Computed values

formula; space group; case; functional; result
FeLaSi3; No. 107; -; v2-sregTM; density of states within about 0.4 eV of the Fermi level 0.472 states/eV per atom
ordered Sn0.5Ge0.5O2; No. 47; (100) surface plane, 7.6 Å slab; PBEsol+D3(BJ); ionization energy 6.48 eV
Ca2Cs2PSb; No. 99; -; PET-OMat-S (machine-learned potential); "elastic constant C44 6.34 GPa; Poisson's ratio (Hill average) 0.252; longitudinal speed of sound in a polycrystal 2.952 km/s; transverse speed of sound in a polycrystal 1.701 km/s; elastic Debye temperature 164.7 K"
CNaNpO5; No. 31; -; r²SCAN; largest spin moment on one atom 1.556 μB
Sr2AsCl; R-3m; (11-20) surface, 8.9 Å film; PET-OMat-S (machine-learned potential); surface energy 0.58 J/m2
La2NbO8Ta; No. 3; P_O (site 1 of 4), doped with 6.25% phosphorus; GW (G₀W₀@r2SCAN); "computed widest gap near the Fermi level 1.390 eV; computed gap between filled and empty levels 1.373 eV"
Ge2Ru2Yb; No. 139; Ag_Ru, substitution level 1/10; MGGAC; density of states within about 0.4 eV of the Fermi level 0.474 states/eV per atom
ordered In0.6Ga0.4Te; No. 139; -; PBEsol; volume 27.5 Å³/atom